Simulation summary

## Ti2As (P4/nmm), on the lattice of Sc2As
HSE06 results
lowest optical phonon at the zone centre (negative if imaginary): -131.6 cm⁻¹

## Sc2NbB6 (P6/mmm)
PET-OMAD-S (machine-learned potential) results
lowest optical phonon at the zone centre (negative if imaginary): 260.7 cm⁻¹

## thallium hexafluoroantimonate (C2/m), +1% biaxial strain in the (001) plane, other dimensions held
PBEsol results
lowest optical phonon at the zone centre (negative if imaginary): 25.87 cm⁻¹
mean electronic relative permittivity: 2.229
long-wavelength refractive index (mean over directions): 1.493

## Si2Ge3C (Imm2), -0.5% biaxial strain in the (001) plane
GFN1-xTB (tight binding) results
lowest optical phonon at the zone centre (negative if imaginary): 72.44 cm⁻¹